DFT results

Formula	Symmetry	System	Method	Remark	Result
orthorhombic NiSi	Pnma, #62	interstitial I, I takes a site of Si and pushes that atom out, under 1 bar each of HI and H2, if no compound forms	r2SCAN+rVV10 on rescaled r2SCAN geometries	not checked against measurements; the lowest interstitial has a host atom off its site, which may take a high barrier to reach; the small cell strains the interstitial, raising its energy	log10 of the iodine solubility (atoms per host atom) at 100 °C -97.6; log10 of the iodine solubility (atoms per host atom) at 400 °C -56.5; log10 of the iodine solubility (atoms per host atom) at 800 °C -37.4
orthorhombic HfO2	Pca21, #29	Sr replacing Hf complexed with Sr replacing Hf, charge -1, spin 1/2, about C1 symmetry, nucleus: Sr with 8 O at 2.33 to 2.96 Å, part of the defect, 2.33 Å from the atom with the most spin	PBEsol on HSE06 geometries	the electron may be partly the host's own; the isotropic part lacks core polarization	strontium-87 Fermi-contact hyperfine coupling -13.4 MHz; dipolar hyperfine coupling constant T of ⁸⁷Sr (A∥ = a_iso + 2T) -6.89 MHz
clean (100) facet of TiN	-	ordered monolayer of the thiol C11H25NS (R-SH → RS* + ½ H2, R = 11-aminoundecyl), 3.2 molecules per nm², 2 per cell	rev-vdW-DF2	this kind of calculation missed its lab check	monolayer thickness (top atom of the uncoated surface to top atom of the molecules, excluding H) 10.2 Å
the gas-phase protolysis SiH(CH3)3 + CH3C(O)OH → SiH(CH3)2(OC(CH3)(O)) + CH4	-	-	PBE0-D3(BJ)//ωB97X-D3(BJ)	-	reaction enthalpy ΔH_r (298 K) -94.8 kJ mol⁻¹
AlN	-	Al on the N site, net spin 2 μB at charge +2 and 3 μB at charge +1	hybrid DFT (HSE06)	such barriers missed their lab check, and real ones can be far lower	classical electron trapping barrier from configuration-coordinate potential energy curves, defect charge +2 before capture 1.33 eV; non-radiative electron-capture barrier by Marcus theory, starting from charge state +2 0.55 eV; ΔE_b for h⁺ capture (Marcus), initial charge state +1 0.50 eV
amorphous gallium zinc oxide with an atomic Ga:Zn ratio of 1:2	-	O atom (bonded to 1 Ga and 3 Zn; 3.91 Å from the defect) at interstitial H (charge -1; as a hydroxyl; nearest metals Zn at 2.4 Å, Zn at 2.5 Å, Ga at 2.6 Å, Zn at 2.7 Å and Ga at 3.2 Å)	DFT (r2SCAN)	such values missed their lab check; a learned potential made the glass; the structure isn't a minimum in HSE06; metals trap two of the electrons, and in HSE06 such forms are almost never as stable as charge +1; includes a lasting rearrangement of the glass	¹⁷O NMR quadrupolar coupling parameter C_Q -1.89 MHz; EFG asymmetry parameter η 0.85
N-modified Cu(111) (6.1 N nm⁻² added to the bare surface)	-	recoil ejection of N from the surface, kick along the outward normal to the N atom, which has 4 N-Cu bonds to the surface and lies 0.16 Å below the highest atom, 0.66 nm² cell at 0 K, one trajectory after a recoil of 6.124 eV	r2SCAN molecular dynamics	-	ΔE_pot(t = 5.98 fs) 0.75 eV; ΔE_pot(t = 12.76 fs) 2.53 eV; ΔE_pot(t = 19.92 fs) 3.92 eV; ΔE_pot(t = 31.91 fs) 4.76 eV; ΔE_pot(t = 47.44 fs) 5.07 eV; ΔE_pot(t = 64.29 fs) 5.27 eV
bixbyite Dy2O3	-	interstitial Ar	hybrid DFT (HSE06)	the guest may have taken a host atom's site; this charge state isn't settled	d_min(Ar–Dy), q = +1 2.53 Å
a C dangling bond (backed by three Si, a C adatom over a second-layer C) near the interface of SiO2 on the polar faces of 4H-SiC	-	0.5 Å into the amorphous SiO2 from interface 1, the Si face, (0001), of 4H-SiC against SiO2, total charge 0, reaction: C• + HF → C-F + H	RPBE	one path at one site in one model; a route with other bond changes is lower; the released atom ends up bonded, not free; an end point may not be fully relaxed; the climb out of an intermediate well exceeds this barrier; more than one step, with one saddle converged; not checked against measurements	activation energy for the reverse reaction, E_a,r 1.75 eV
amorphous 3:1:1 indium-gallium-zinc oxide	-	In atom (bonded to 6 O; 3.04 Å from the defect) at interstitial H (charge -1; as a hydroxyl; nearest metals In at 2.6 Å, Zn at 2.8 Å, In at 2.8 Å, In at 2.9 Å and In at 3.0 Å)	DFT (r2SCAN)	such values missed their lab check, which had only other elements; a learned potential made the glass; it may ionize in a larger cell; metals trap two of the electrons, and in HSE06 such forms are almost never as stable as charge +1; includes a lasting rearrangement of the glass; the sign means little, as η is near 1	nuclear quadrupole interaction constant C_Q(¹¹⁵In) -130 MHz; EFG asymmetry parameter η 0.92
reaction Ni(Me-amd)2* → Ni(Me-amd)* + Me-amd* on Al/Ni-terminated NiAl(110) precovered with 7.3 CH3 per nm²	-	1.64 nm² cell, Me-amd: N,N'-dimethylacetamidinate	harmonic transition-state theory on rev-vdW-DF2	this method missed its lab check on clean surfaces' barriers; the surface itself rearranges; a bond is so stretched that an adsorbate may be little more than its pieces; the layer rearranges into a higher form than its reference, and a lower one may exist; may be too fast, as any rise to the separated fragments isn't counted	log10(k_1/s⁻¹), forward step, T = 200 °C 10.3; log10(k_1/s⁻¹), forward step, T = 300 °C 11.1; log10(k_1/s⁻¹), forward step, T = 400 °C 11.6
amorphous In-Ga-Zn oxide (In:Ga:Zn = 4:1:1)	-	O atom (bonded to 3 In and 1 Zn; 3.46 Å from the defect) at an O vacancy with one H 3.6 Å away (charge -1; as H on metal; the missing O was bonded to 2 In, 1 Ga and 1 Zn; the metals nearest to the vacant site are Zn at 1.8 Å, In at 1.8 Å, Zn at 2.5 Å, In at 2.7 Å and In at 3.5 Å)	DFT (r2SCAN)	such values missed their lab check; a learned potential made the glass; it may ionize in a larger cell; metals trap two of the electrons, and in HSE06 such forms are almost never as stable as charge +1	¹⁷O NMR quadrupolar coupling parameter C_Q 2.43 MHz; EFG asymmetry parameter η 0.67
amorphous InGaZnO4	-	Ga atom (with a share of the trapped electrons; neighbours O at 1.91, 1.98 and 1.98 Å; nearest metal Ga at 2.54 Å; 1.79 Å from the defect) at an O vacancy holding one H (charge -1; as H on metal; the missing O was bonded to 1 In and 2 Ga; nearest metals Ga at 1.7 Å, Ga at 1.8 Å, In at 2.4 Å, Zn at 2.8 Å and Zn at 3.2 Å)	DFT (r2SCAN)	not checked against measurements; a learned potential made the glass; metals trap two of the electrons, and in HSE06 such forms are almost never as stable as charge +1; without the cell's charged background, about 0.2 eV higher per unit of positive charge; with the core hole its sign may differ	initial-state Ga 1s core-level binding energy shift relative to the Ga average in the defect-free film 0.08 eV; initial-state contribution to the Ga 1s binding energy shift, referenced to the same atom with no defect present -0.14 eV
β-Si3N4(0001) (6.0 OH/nm², 6.0 NH/nm²)	-	C atom (in C3H9Si; bonded to 3 H and Si; one of 3 alike) of the adsorbed product of the step O-H* + SiMe3(NMe2) → O-SiMe3* + HNMe2, coverage 0.67 per nm²	PBEsol ΔSCF on r2SCAN+rVV10 geometries	not checked against measurements; the surface is metastable, as it has a lower form; the product may have lower forms	XPS chemical shift of C 1s with respect to C bonded to 3 H and one Si in gaseous (dimethylamino)trimethylsilane -0.07 eV
freestanding (011)-oriented Hf0.5Zr0.5O2 thin film 8 cation layers thick, cut from the ferroelectric orthorhombic Pca2_1 phase	-	polar axis c, Hf and Zr in alternate planes, with 1 × (F⁻ added on the positive face and O replaced by F on the negative face) per 37 Å² cell	PBEsol on r2SCAN+rVV10 geometries	not checked against measurements; the bare film is only metastable	per-pair energy of placing charges on the bare film's surfaces by reaction with HF and elimination of H2O (negative means energetically favourable) -3.558 eV
the gas-phase protolysis SiCl(CH3)(OCH3)2 + CH3OH → SiCl(OCH3)3 + CH4	-	-	ωB97M-V//ωB97X-D3(BJ)	-	Eckart tunneling correction factor for the highest transition state at 100 °C 3.5; Eckart tunneling correction factor for the highest transition state at 200 °C 2; Eckart tunneling correction factor for the highest transition state at 300 °C 1.6; Eckart tunneling correction factor for the highest transition state at 400 °C 1.4